Simulation summary

We ran r2SCAN+rVV10 on Ba$_2$MgSe$_3$ [Pnma] and found that its Mg–Se nearest-neighbor distance is 2.55 Å and its Ba–Se nearest-neighbor distance is 3.22 Å.
We ran r2SCAN meta-GGA on V$_5$CrMn$_4$ [P4/mmm] and found that its V–Cr nearest-neighbor distance is 2.55 Å and its V–Mn nearest-neighbor distance is 2.55 Å.
We ran r2SCAN+rVV10 on NbTeSe [R3m] and found that its Nb–Se nearest-neighbor distance is 2.60 Å and its Nb–Te nearest-neighbor distance is 2.81 Å.
When Fr$_2$N$_2$Br [C2/m] is calculated with r2SCAN+rVV10, the d$_{NN}$(N–N) is 1.17 Å, the Fr–N nearest-neighbor distance is 3.17 Å and the Fr–Br nearest-neighbor distance is 3.65 Å.
When VNi$_4$Al$_3$ [P4/mmm] is calculated with r2SCAN meta-GGA, the Ni–Al nearest-neighbor distance is 2.46 Å and the V–Ni nearest-neighbor distance is 2.46 Å.
We ran r2SCAN meta-GGA on YIr$_2$Ga$_2$ [I4/mmm] and found that its Ir–Ga nearest-neighbor distance is 2.45 Å and its Y–Ga nearest-neighbor distance is 3.23 Å.
When SrCu$_5$Ga$_7$ [Imm2] is calculated with r2SCAN meta-GGA, the Cu–Ga nearest-neighbor distance is 2.51 Å, the d$_{NN}$(Cu–Cu) is 2.56 Å, the d$_{NN}$(Ga–Ga) is 2.60 Å and the Sr–Ga nearest-neighbor distance is 3.03 Å.
We ran r2SCAN meta-GGA on SrCaRh2Zn [Imm2] and found that its Rh–Zn nearest-neighbor distance is 2.55 Å, its Ca–Rh nearest-neighbor distance is 3.05 Å and its Sr–Rh nearest-neighbor distance is 3.05 Å.
We ran r2SCAN+rVV10 on C$_4$O$_4$N$_4$Cl$_2$ [P2$_1$/c] and found that its O–N nearest-neighbor distance is 1.21 Å, its C–N nearest-neighbor distance is 1.31 Å and its C–Cl nearest-neighbor distance is 1.69 Å.
We ran r2SCAN meta-GGA on Pd$_4$Te [Fdd2] and found that its Pd–Te nearest-neighbor distance is 2.66 Å.
When Cr$_2$O$_2$ClF [Pmm2] is calculated with r2SCAN+U+rVV10, the Cr–F nearest-neighbor distance is 1.96 Å, the Cr–O nearest-neighbor distance is 1.98 Å and the Cr–Cl nearest-neighbor distance is 2.31 Å.
When Ti$_3$NbFe$_4$ [P4/mmm] is calculated with r2SCAN meta-GGA, the Ti–Fe nearest-neighbor distance is 2.61 Å and the Nb–Fe nearest-neighbor distance is 2.64 Å.